Simulation summary

formula	symmetry	theory	remark	result
ordered KTe$_{0.5}$Se$_{1.5}$	No. 14	HSE06	-	theoretical lowest direct bandgap 2.62 eV
TiIrO4	Cmmm	the RPA on formation and cohesion (on r2SCAN's orbitals)	-	atomisation energy per atom within the random phase approximation (RPA) 5.54 eV atom⁻¹
Zn$_7$CrHf$_8$F$_{48}$	No. 12	PBE0	the magnetic order is undecided	net magnetic moment μ 0.06 μ_B/atom
(10$\bar{1}$1) SrGe$_4$O$_9$ surface	No. 150	r2SCAN	may be polar	surface energy per unit area 1.19 J/m²
Fe7Ge3	C2/m	r2SCAN+rVV10	-	largest atomic magnetic moment 2.77 Bohr magnetons; μ$_{0M}$ 1.71 T; magnitude of the spin polarization at the Fermi level 30 %; energy of the lowest non-ferromagnetic order relative to the ferromagnetic state 37 meV per magnetic atom
Ca$_3$Ge$_4$	No. 176	DD-r2SCANH with spin-orbit coupling	-	theoretical band gap 0.63 eV
(10$\bar{1}$0) ordered Hg$_{0.8}$Cd$_{0.2}$S surface	No. 156	r2SCAN+rVV10	-	surface energy per unit area 0.37 J/m²
AlZr$_3$N$_2$	No. 194	r2SCAN+rVV10	-	bulk modulus B 180 GPa